First-principles data

NiAlIn [F-43m] by HISS (remark: doubtful) => density of states within about 0.4 eV of the Fermi level 0.296 states/eV per atom
AlMo6Ge [Pm-3, No. 200] by HSE06 hybrid DFT => density of states within about 0.4 eV of the Fermi level 0.424 states/eV per atom, shear modulus (Hill average) 140.7 GPa, Young's modulus (Hill average) 356.8 GPa, highest zone-centre vibration of the computed cell 357.7 cm⁻¹, energy of mixing from Mo3Ge and Mo3Al in the Pm-3n structure -11.88 meV/atom, Poisson's ratio (Hill average) 0.268
Ag2Pt3 [C2/m, No. 12] by HSE06 hybrid DFT => density of states within about 0.4 eV of the Fermi level 0.520 states/eV per atom
L12 Fe3Pt [Pm-3m] by PBEsol+SOC => density of states within about 0.4 eV of the Fermi level 1.165 states/eV per atom, largest spin moment on one atom 2.704 μB, largest orbital moment on one atom, in size 0.085 μB; vs lab value: ordered moment 2.7 μB (ordered fcc, for Fe)
MnY2ZnMg2 [I4mm, No. 107] by AM05 => density of states within about 0.4 eV of the Fermi level 0.899 states/eV per atom, spin polarisation near the Fermi level -19.97 %, largest spin moment on one atom 3.577 μB
NiCdLa4O4 [Cmmm, No. 65] by vdW-DF2 => density of states within about 0.4 eV of the Fermi level 0.675 states/eV per atom, highest zone-centre vibration of the computed cell 478.5 cm⁻¹
Ag2AuCu2 [Cm] by r2SCAN meta-GGA => density of states within about 0.4 eV of the Fermi level 0.267 states/eV per atom, highest zone-centre vibration of the computed cell 181.2 cm⁻¹, energy of mixing from Au3Cu2 and Ag3Cu2 in the C2/m structure -26.15 meV/atom
PtTaSi [Pnma, No. 62] by DFT-LDA => density of states within about 0.4 eV of the Fermi level 0.517 states/eV per atom